At the DFT (PBEsol) level, an InGa2As2Sb(11-20) slab [No. 156] (film 4.2 angstroms in thickness) shows an ionization potential of 5.08 eV.
At the DFT (PBE) level, a (10-10) film of gallium(III) nitride (GaN) (about 8 Å thick, with boron in place of the outermost gallium) shows an ionization potential of 5.99 eV.
At the DFT (PBEsol) level, the (100) surface plane of thallium gallium diselenide (TlGaSe2) [No. 140] (film 11.7 angstroms in thickness) shows an ionization potential of 5.35 eV.
According to PBE+D3(BJ), a sheet of Bi2InSbTe6 (remark: doubtful) has an ionization potential of 5.10 eV.
At the LAK level, a sheet of germanium monosulfide (GeS) shows an ionization potential of 5.23 eV.
According to r²SCAN+rVV10, a hexagonal lanthanum(III) oxide(0001) slab (film 6.2 angstroms in thickness) has an ionization potential of 5.88 eV.
At the DFT (PBE) level, a (110) film of InSb (about 9 Å thick, with As for the outermost Sb) shows an ionization potential of 4.73 eV.
At the WC level, an alpha-quartz silicon dioxide(0001) slab (film 9.1 angstroms in thickness) shows an ionization potential of 8.14 eV. When SiO2 (amorphous) is measured, the ionisation energy is 9.4 eV.
At the HSE06 hybrid DFT level, an In2AlNP2(11-20) slab [No. 156] (film 5.8 angstroms in thickness) shows an ionization potential of 5.67 eV.
According to PBE+D3(BJ), a sheet of bismuth telluride chloride (BiTeCl) [No. 186] (1-layer-thick film) (remark: doubtful) has an ionization potential of 6.83 eV.
According to SCAN, an ordered Cs0.5Na0.5Cl(11-20) slab [No. 166] (film 4.4 angstroms in thickness) has an ionization potential of 6.23 eV.
According to DFT (PBEsol), the (110) surface plane of thallium arsenide TlAs [No. 216] (film 6.7 angstroms in thickness) has an ionization potential of 4.66 eV.
According to DFT (PBE), the (010) surface plane of gallium aluminum selenide GaAlSe3 [No. 9] (film 6.8 angstroms in thickness) has an ionization potential of 5.69 eV.
At the DFT (PBE) level, an ordered Sc0.5In0.5N(11-20) slab [No. 166] (film 6.6 angstroms in thickness) shows an ionization potential of 4.35 eV.
According to HSE06@PBE, an α-aluminium oxide(0001) slab [No. 167] (film 8.7 angstroms in thickness) has an ionization potential of 7.99 eV.
According to r²SCAN+D3(BJ), a sheet of WMoSSe3 [No. 31] (3-layer slab) (remark: doubtful) has an ionization potential of 4.67 eV.